First-principles data

Compound & System & Functional & Remark & Result \\
\hline
gaseous Zn(OH)(iPr-amd)⁻ & doublet, anion of: (N,N'-diisopropylacetamidinato)(hydroxo)zinc & ωB97X-D3(BJ) & the ion is at best metastable & Zn–O distance 1.920 Å; distance from the Zn centre to the nearest ligand N atom 2.139 Å; maximum Zn–N distance (central atom to ligand) 2.191 Å; N–Zn–N angle 62 degrees; smallest N–Zn–O valence angle 106 degrees; largest nitrogen–zinc–oxygen bond angle 115 degrees \\
third transition state in the aqueous cleavage of the Zn-O bond of Zn(OH)(H2O)2-OIn(OH)2(H2O) (a cluster model of an oxide of In, Ga, Zn or Sn, such as IGZO or ITO) by HF2⁻ & 3 further explicit waters, etchant at 1 mol/L, a path on which the metal first binds the new group; at this point: Zn-O breaks & B3LYP-D4/C-PCM & - & Zn–O_LG distance (LG: leaving group) 2.938 Å; magnitude of the imaginary vibrational frequency 86 1/cm \\